LAK on r2SCAN geometries predicts that an O atom (bonded to 4 In; 3.05 Å from the defect) at an O vacancy (charge +2; the missing O was bonded to 3 In; nearest metals In at 2.3 Å, In at 2.3 Å, In at 2.5 Å, In at 3.1 Å and In at 3.2 Å) in a-In–Ga–Zn–O with cation ratio In:Ga:Zn = 10:1:1 (remark: such values missed their lab check; a learned potential made the glass) has a ¹⁷O quadrupole coupling constant (C_Q) of 2.98 MHz.

r2SCAN with semicore states predicts that an O atom (bonded to 3 In and 1 Ga at 1.90 to 2.38 Å) in a-In–Ga–Zn–O with cation ratio In:Ga:Zn = 3:1:2 (defect-free, melt-quenched sample 2) (remark: such values missed their lab check; a learned potential made the glass; the sign means little, as η is near 1) has a ¹⁷O quadrupole coupling constant (C_Q) of -3.24 MHz.

HSE06 on r2SCAN geometries predicts that an O atom (bonded to 3 Ga at 1.84 to 1.98 Å) in Ga₂O₃ (amorphous) (defect-free, melt-quenched sample 4) (remark: such values missed their lab check; a learned potential made the glass) has a ¹⁷O quadrupole coupling constant (C_Q) of 6.74 MHz.

LAK on r2SCAN geometries gives an O atom (bonded to 3 In and 1 Zn at 2.12 to 2.23 Å) in amorphous In-Ga-Zn oxide (In:Ga:Zn = 3:1:1) (defect-free, quenched sample 1) (remark: such values missed their lab check; a learned potential made the glass) a ¹⁷O quadrupole coupling constant (C_Q) of -1.92 MHz.

HSE06 on r2SCAN geometries gives an O atom (bonded to 3 Zn at 1.93 to 1.97 Å) in amorphous In-Zn mixed oxide with a molar In-to-Zn ratio of 1:1 (defect-free, melt-quenched sample 1) (remark: such values missed their lab check; a learned potential made the glass) a ¹⁷O quadrupole coupling constant (C_Q) of 4.57 MHz.

HSE06 on r2SCAN geometries predicts that an O atom (bonded to 2 In and 1 Zn; 2.82 Å from the defect) at an O vacancy holding one H (charge +1; as H on metal; the missing O was bonded to 2 In and 2 Zn; nearest metals Zn at 1.8 Å, Zn at 1.9 Å, In at 2.0 Å, In at 2.6 Å and In at 3.7 Å) in a-In–Ga–Zn–O with cation ratio In:Ga:Zn = 4:2:3 (remark: such values missed their lab check; a learned potential made the glass; the sign means little, as η is near 1) has a ¹⁷O quadrupole coupling constant (C_Q) of 5.88 MHz.

LAK on r2SCAN geometries predicts that an O atom (bonded to 3 In and 1 Ga; 2.97 Å from the defect) at an O vacancy holding one H (charge +1; as H on metal; the missing O was bonded to 3 In and 1 Ga; nearest metals In at 1.9 Å, In at 2.2 Å, In at 2.6 Å, Ga at 2.7 Å and In at 3.8 Å) in a-In–Ga–Zn–O with cation ratio In:Ga:Zn = 3:2:1 (remark: such values missed their lab check; a learned potential made the glass) has a ¹⁷O quadrupole coupling constant (C_Q) of 3.12 MHz.

r2SCAN gives an O atom (bonded to 1 In and 2 Ga; 3.58 Å from the defect) at interstitial H (charge -1; as a hydroxyl; nearest metals Zn at 2.5 Å, Ga at 2.5 Å, In at 2.7 Å, Ga at 2.8 Å and Ga at 2.8 Å) in a-In–Ga–Zn–O with cation ratio In:Ga:Zn = 2:2:1 (remark: such values missed their lab check; a learned potential made the glass; metals trap two of the electrons, and in HSE06 such forms are almost never as stable as charge +1) a ¹⁷O quadrupole coupling constant (C_Q) of 4.74 MHz and a quadrupolar asymmetry of 0.37.